Computed values

At the r²SCAN on HSE06 geometries level, a Lu atom occupying a Hf lattice site adjacent to a Sc atom occupying a Hf lattice site in monoclinic hafnium oxide (charge -1, spin 1/2, about C1 symmetry, nucleus: O with 2 Hf at 2.03 to 2.12 Å and 1 Sc at 2.06 Å, 2.73 Å from the atom with the most spin) (remark: this charge is never the stable one) shows a ¹⁷O quadrupole coupling constant of -1.45 MHz and an integrated spin magnetization in the atom's Voronoi volume of 0.083 electrons.

According to PBE0-D3(BJ) on r²SCAN+rVV10 geometries, the reaction Si-H + H2S → Si-SH + H2 of one molecule with one Si-H bond in hydrogenated amorphous silicon (a-Si:H) containing 10% hydrogen (H12Si108 supercell) (one bond chosen as typical (1.49 Å), attacked Si coordinated by 1 H and 3 Si, leaving H by 1 Si) (remark: not checked against measurements; a learned potential made the glass; other bonds change too; some cells of the glass have a lower form) has a relative energy ΔE of the reactant complex (free gas + empty glass = 0) of 1.11 eV.